DFT results

Within r²SCAN, hexagonal VOs7 (P-6m2) is found to have an average volume per atom of 14.0 Å3/atom.

orthorhombic Ni2(AsO4)F (Pnnm) was studied in r2SCAN+U, where its largest site-resolved magnetic moment equals 1.72 μB, its magnetization equals 0.00 T and its energy advantage of parallel spin alignment over the best alternative arrangement equals -9.4 meV per magnetic atom.

rhombohedral HfZrC2 (R-3m) was studied in r2SCAN, with independent particles, where its film k at 248 nm equals 1.91 and its film n at 248 nm equals 2.55.

orthorhombic CsPt9AgGeAs2 (Amm2) was studied in phonons alone in r2SCAN, at 300 K, where its electron mean free path λ at 300 K (r2SCAN) equals 7.4 nm.

The (11-20) face of rhombohedral HfTi2Nb4Mo (R-3m) was studied in r²SCAN, where its surface energy per unit area equals 2.10 J m-2.

Within r²SCAN, the (001) surface of NaPtRhO4 (Imma) (remark: may be polar) is found to have a surface energy per unit area of 1.46 J m-2.

trigonal GaSi2Se (P-3m1) (temperature: 300) was studied in Boltzmann equation in the hybrid HSE06+D3, where its average lattice thermal conductivity at 300 K from the Boltzmann transport equation (HSE06) equals 21.07 W/(m K), its κL along the lowest-κ direction at 300 K (HSE06, BTE) equals 1.49 W/(m K), its max/min LTC anisotropy at 300 K (DFT-HSE06 + BTE) equals 20.72, its mean relative phonon linewidth at 300 K (BTE, HSE06) equals 0.52 % and its proportion of lattice thermal conductivity due to interband phonon tunnelling at 300 K (Boltzmann transport, HSE06) equals 0.58 %.

Within r²SCAN, cubic Mn7Co (Im-3m) is found to have a mass density of 6.58 g/cm³, a ΔE vs. competing phases of 66 meV atom⁻¹, an E_coh per atom of 3.43 eV/atom and an electronic DOS g(EF) of 0.84 per eV per atom.

Within r²SCAN, Cu3ZnGa3 (R-3m) is found to have a root-mean-square band velocity at EF of 9.76 10⁵ m/s, a Drude plasma frequency for E ∥ a of 6.72 eV, a plasma frequency along the b axis of 6.72 eV and a plasma frequency for light polarized along c of 5.86 eV.

Within G₀W₀@r2SCAN, orthorhombic BaCaSi (Pnma) is found to have a G₀W₀ onset energy for fast impact ionization by hot electrons of 2.7 eV, a hole energy at the onset of rapid impact ionization from G₀W₀ of 1.6 eV, a hot-electron lifetime 15 eV above the conduction band edge (G0W0) of 0.28 fs and a calculated G0W0 band gap used for the impact ionization rates of 0.73 eV.

Within r²SCAN, Li4Al8Nb3VN16 (P21) is found to have a calculated Eg of 2.37 eV.

Within HSE06+D3, trigonal Mg2P2Se6 (P-31c) is found to have an enthalpy of formation of -0.73 eV/atom.

rhombohedral TmSiO (R-3m) was studied in r²SCAN, where its average volume per atom equals 16.4 Å3/atom.

Within HSE06, monoclinic Pt3GeO8 (P2/m) is found to have a calculated smallest valence-to-conduction band separation at the same k-point of 1.73 eV, a calculated E_gap with SO coupling of 1.78 eV, a mass density of 10.55 g/cm³ and a ΔE vs. competing phases of 2 meV atom⁻¹.

When Hf5Si3 (Mn5Si3 type, P63/mcm) is measured, the density is 10.83 g/cm³. Within r²SCAN, Hf5Si3 (I4/mcm) is found to have a mass density of 11.15 g/cm³, a ΔE vs. competing phases of 87 meV atom⁻¹, an E_coh per atom of 6.46 eV/atom and an electronic DOS g(EF) of 0.48 per eV per atom.

ZnSiSb2 (I-42d) (start: r²SCAN, carriers: holes) was studied in G₀W₀@r2SCAN, with spin-orbit coupling where it matters, at 300 K, where its hole DOS effective mass (G0W0) equals 0.29 m₀.